PET-OMat-S+D3(BJ) (machine-learned potential) predicts that trigonal Ga3 In3 P5 Sb1 (space group #157) has an atomic volume of 24 Å3/atom.
SevenNet-l3i5 (machine-learned potential) gives trigonal As2 Cd2 Eu1 (space group #164) an atomic volume of 26 Å3/atom.
PBE gives orthorhombic perovskite calcium manganite (1 0 0) (10.7 Å thick film) (remark: not the ground state) an ionization potential (IP) of 5.5 eV.
rev-vdW-DF2 gives a sheet of GeSb2Se2Te2 (space group R3m) (1 layer) a formation enthalpy of -0.1 eV atom⁻¹.